Computed values

When Cu3SeS (space group R3, No. 146) is calculated with r2SCAN+SOC, the electronic DOS in a window of about ±0.4 eV centered on the Fermi energy is 0.698 states/eV per atom and the alloy formation enthalpy from the R32 parent compounds Cu3S2 and Cu3Se2 is 4.700 meV/atom.
We ran LDA (VWN) on TiRh2Si (space group Fmmm) and found that its electronic DOS in a window of about ±0.4 eV centered on the Fermi energy is 0.575 states/eV per atom.